DFT results

Compound; Symmetry; System; Theory; Remark; Result
3C-silicon carbide; F-43m; P incorporated on the C sublattice (P_C), q = +1, no scattering by free electrons or holes; r2SCAN + T-matrix and Boltzmann transport; "this method missed its lab check on dopants that give free carriers; the defect's scattering is probably a little low; may not be converged in the phonon mesh"; "lattice thermal conductivity at 300 K (1e17 defects/cm³) 504 W/(m K); lattice thermal conductivity at 300 K (1e18 defects/cm³) 498 W/(m K); lattice thermal conductivity at 300 K (1e19 defects/cm³) 455 W/(m K); lattice thermal conductivity at 300 K (1e20 defects/cm³) 328 W/(m K); lattice thermal conductivity at 300 K (1e21 defects/cm³) 182 W/(m K)"
wurtzite BeO; P63mc; B on Be's site, charge -1, B relaxed off the site, no free-carrier scattering, 1e20 defects/cm³, averaged over directions; HSE06 (partly with r2SCAN force constants) + T-matrix and Boltzmann transport; "the same calculation in r2SCAN missed its lab check on dopants that give free carriers; the defect's scattering is probably a little low"; lattice thermal conductivity at 300 K (with only the defect's force-constant change) 145 W/(m K)
ZB gallium arsenide; -; Nb incorporated on the Ga sublattice (Nb_Ga), defect conc. 1E20/cm³, zero charge, 2 unpaired e⁻; HSE06 (partly with r2SCAN force constants) + T-matrix and Boltzmann transport; "the same calculation in r2SCAN missed its lab check; leaves out scattering by the defect's spin or reorientation; from a small supercell, whose images affect the defect strongly"; "lattice thermal conductivity at 300 K (with only the defect's mass change) 43.7 W/(m K); lattice thermal conductivity at 300 K (with only the defect's force-constant change) 33.6 W/(m K)"
wurtzite ZnO; P63mc; Au on Zn's site, charge -1, Au relaxed off the site, no free-carrier scattering, averaged over directions; HSE06 (partly with r2SCAN force constants) + T-matrix and Boltzmann transport; "the same calculation in r2SCAN missed its lab check on dopants that give free carriers; the defect's scattering is probably a little low"; "lattice thermal conductivity at 300 K (1e17 defects/cm³) 54.0 W/(m K); lattice thermal conductivity at 300 K (1e18 defects/cm³) 52.4 W/(m K); lattice thermal conductivity at 300 K (1e19 defects/cm³) 44.1 W/(m K); lattice thermal conductivity at 300 K (1e20 defects/cm³) 25.8 W/(m K); lattice thermal conductivity at 300 K (1e21 defects/cm³) 9.21 W/(m K)"
cubic BAs; F-43m; F on As's site, charge -1, 1 unpaired electron, F relaxed off the site, no free-carrier scattering, 1e20 defects/cm³; HSE06 (partly with r2SCAN force constants) + T-matrix and Boltzmann transport; "the same calculation in r2SCAN missed its lab check on dopants that give free carriers; leaves out scattering by the defect's spin or reorientation"; "lattice thermal conductivity at 300 K (with only the defect's mass change) 253 W/(m K); lattice thermal conductivity at 300 K (with only the defect's force-constant change) 104 W/(m K)"
α-alumina; R-3c; Ta incorporated on the Al sublattice (Ta_Al), +2 charge state, 1 × 10²⁰ defects per cm³, excluding scattering by free carriers, isotropic average; PBEsol (partly with r2SCAN force constants) + T-matrix and Boltzmann transport; "the same calculation in r2SCAN missed its lab check on dopants that give free carriers; the defect's scattering is probably a little low; may not be converged in the phonon mesh"; "lattice thermal conductivity at 300 K (free paths limited by boundaries to 20 nm) 10.1 W/(m K); lattice thermal conductivity at 300 K (free paths limited by boundaries to 100 nm) 14.8 W/(m K); lattice thermal conductivity at 300 K (free paths limited by boundaries to 1000 nm) 20.0 W/(m K)"
α-Ga2O3; R-3c; Sb on Ga's site, charge +2, no free-carrier scattering, averaged over directions; PBEsol (partly with r2SCAN force constants) + T-matrix and Boltzmann transport; "the same calculation in r2SCAN missed its lab check on dopants that give free carriers; the defect's scattering is probably a little low"; "lattice thermal conductivity at 300 K (1e17 defects/cm³) 15.3 W/(m K); lattice thermal conductivity at 300 K (1e18 defects/cm³) 15.2 W/(m K); lattice thermal conductivity at 300 K (1e19 defects/cm³) 15.1 W/(m K); lattice thermal conductivity at 300 K (1e20 defects/cm³) 14.3 W/(m K); lattice thermal conductivity at 300 K (1e21 defects/cm³) 10.4 W/(m K)"
zinc-blende AlAs; F-43m; O on As's site, charge -1, O relaxed off the site, no free-carrier scattering; r2SCAN + T-matrix and Boltzmann transport; "this method missed its lab check on dopants that give free carriers; the defect's scattering is probably a little low"; "lattice thermal conductivity at 300 K (1e17 defects/cm³) 100 W/(m K); lattice thermal conductivity at 300 K (1e18 defects/cm³) 96.5 W/(m K); lattice thermal conductivity at 300 K (1e19 defects/cm³) 73.7 W/(m K); lattice thermal conductivity at 300 K (1e20 defects/cm³) 31.4 W/(m K); lattice thermal conductivity at 300 K (1e21 defects/cm³) 10.3 W/(m K)"
wurtzite aluminum nitride; -; W incorporated on the Al sublattice (W_Al), isotropic average, defect density 1e20 cm-3, +1 charge state, 2 unpaired spins, electron-phonon scattering not included; PBEsol (partly with r2SCAN force constants) + T-matrix and Boltzmann transport; "the same calculation in r2SCAN missed its lab check on dopants that give free carriers; the defect's scattering is probably a little low; leaves out scattering by the defect's spin or reorientation"; "lattice thermal conductivity at 300 K (free paths limited by boundaries to 20 nm) 27.0 W/(m K); lattice thermal conductivity at 300 K (free paths limited by boundaries to 100 nm) 52.0 W/(m K); lattice thermal conductivity at 300 K (free paths limited by boundaries to 1000 nm) 72.7 W/(m K)"
zinc-blende GeSi; F-43m; N interstitial (N_i), ordered model, q = -1, n_def = 1×10²⁰ cm⁻³, without phonon-carrier scattering; HSE06 (partly with r2SCAN force constants) + T-matrix and Boltzmann transport; "the same calculation in r2SCAN missed its lab check on dopants that give free carriers; from a small supercell, whose images affect the defect strongly; the real, disordered material conducts heat much less well"; "lattice thermal conductivity at 300 K (free paths limited by boundaries to 20 nm) 7.89 W/(m K); lattice thermal conductivity at 300 K (free paths limited by boundaries to 100 nm) 15.9 W/(m K); lattice thermal conductivity at 300 K (free paths limited by boundaries to 1000 nm) 27.9 W/(m K)"
MgO; Fm-3m; Sb on Mg's site, charge +3, no free-carrier scattering; PBEsol (partly with r2SCAN force constants) + T-matrix and Boltzmann transport; "the same calculation in r2SCAN missed its lab check on dopants that give free carriers; the defect's scattering is probably a little low"; "lattice thermal conductivity at 300 K (1e17 defects/cm³) 54.2 W/(m K); lattice thermal conductivity at 300 K (1e18 defects/cm³) 53.9 W/(m K); lattice thermal conductivity at 300 K (1e19 defects/cm³) 50.9 W/(m K); lattice thermal conductivity at 300 K (1e20 defects/cm³) 35.9 W/(m K); lattice thermal conductivity at 300 K (1e21 defects/cm³) 14.3 W/(m K)"
diamond (carbon); -; Mo interstitial (Mo_i), charge-neutral; PBEsol (partly with r2SCAN force constants) + T-matrix and Boltzmann transport; "the same calculation in r2SCAN missed its lab check; rough, as it's largely extrapolated to long waves; from a small supercell, whose images affect the defect strongly"; lattice thermal conductivity at 300 K (1e21 defects/cm³) 110 W/(m K)
BN; F-43m; Zn on B's site, charge -1, no free-carrier scattering; HSE06 (partly with r2SCAN force constants) + T-matrix and Boltzmann transport; "the same calculation in r2SCAN missed its lab check on dopants that give free carriers; the defect's scattering is probably a little low"; "lattice thermal conductivity at 300 K (1e17 defects/cm³) 900 W/(m K); lattice thermal conductivity at 300 K (1e18 defects/cm³) 867 W/(m K); lattice thermal conductivity at 300 K (1e19 defects/cm³) 716 W/(m K); lattice thermal conductivity at 300 K (1e20 defects/cm³) 372 W/(m K); lattice thermal conductivity at 300 K (1e21 defects/cm³) 115 W/(m K)"
c-silicon; -; Co at a substitutional site (Co_Si), charge state -1, free-carrier scattering neglected, defect concentration 1 × 10²⁰ cm⁻³; r2SCAN + T-matrix and Boltzmann transport; "this method missed its lab check on dopants that give free carriers; rough, as its electronic state depends on the k-points; its structure depends on the supercell's size"; "lattice thermal conductivity at 300 K (free paths limited by boundaries to 20 nm) 12.2 W/(m K); lattice thermal conductivity at 300 K (free paths limited by boundaries to 100 nm) 21.9 W/(m K); lattice thermal conductivity at 300 K (free paths limited by boundaries to 1000 nm) 31.0 W/(m K)"
bixbyite indium oxide; -; Mo incorporated on the In sublattice (Mo_In), In position of site symmetry C2, defect charge +3, defect density 1E20/cm³, electron-phonon scattering not included; r2SCAN + T-matrix and Boltzmann transport; "this method missed its lab check on dopants that give free carriers; the defect's scattering is probably a little low"; lattice thermal conductivity at 300 K (with only the defect's force-constant change) 10.9 W/(m K)
indium gallium zinc oxide; R3m; Sc incorporated on the Ga sublattice (Sc_Ga), ordered model, q = 0, defect density 1e20 cm⁻³, orientational average; r2SCAN + T-matrix and Boltzmann transport; "this method missed its lab check; the real, disordered material conducts heat much less well"; "lattice thermal conductivity at 300 K (with only the defect's mass change) 24.5 W/(m K); lattice thermal conductivity at 300 K (with only the defect's force-constant change) 24.2 W/(m K)"
zinc-blende boron phosphide; F-43m; Mg incorporated on the B sublattice (Mg_B), charge state -1, free-carrier scattering neglected, defect concentration 1 × 10²⁰ cm⁻³; HSE06 (partly with r2SCAN force constants) + T-matrix and Boltzmann transport; the same calculation in r2SCAN missed its lab check on dopants that give free carriers; "lattice thermal conductivity at 300 K (with only the defect's mass change) 432 W/(m K); lattice thermal conductivity at 300 K (with only the defect's force-constant change) 189 W/(m K)"
wurtzite gallium nitride; P63mc; Al incorporated on the Ga sublattice (Al_Ga), uncharged defects, mean over crystal directions; r2SCAN + T-matrix and Boltzmann transport; this method missed its lab check; "lattice thermal conductivity at 300 K (1e17 defects/cm³) 240 W/(m K); lattice thermal conductivity at 300 K (1e18 defects/cm³) 239 W/(m K); lattice thermal conductivity at 300 K (1e19 defects/cm³) 226 W/(m K); lattice thermal conductivity at 300 K (1e20 defects/cm³) 173 W/(m K); lattice thermal conductivity at 300 K (1e21 defects/cm³) 91.4 W/(m K)"
diamond-cubic germanium; -; Si interstitial (Si_i), charge state +2, free-carrier scattering neglected, defect concentration 1 × 10²⁰ cm⁻³; r2SCAN + T-matrix and Boltzmann transport; this method missed its lab check on dopants that give free carriers; lattice thermal conductivity at 300 K (with only the defect's force-constant change, as if it had no mass) 43.0 W/(m K)